We ran LDA on rhombohedral Y₂Ru₃Cu [R3̄m] and found that its atomic volume is 16.4 Å^3/atom. When VPdS2 [P-6m2] is calculated with HSE06, the N(E) within ~0.2 eV of EF is 0.323 states/eV per atom and the average Fermi velocity is 4.609 10⁵ m/s. When rhombohedral CdSnS₃ [R3̄] is calculated with HSE06+D3(BJ), the enthalpy of formation is -0.67 eV per atom. We ran PBEsol on orthorhombic ordered Ga₀.₄Al₀.₆N [Imm2] and found that its harmonic mean of the directional hole effective masses is 0.798 mₑ, its G_Hill is 113.7 GPa, its E_VRH is 286.0 GPa, its polycrystalline Poisson's ratio ν (Hill average) is 0.258 and its estimated Vickers hardness (empirical correlation) is 17.17 GPa.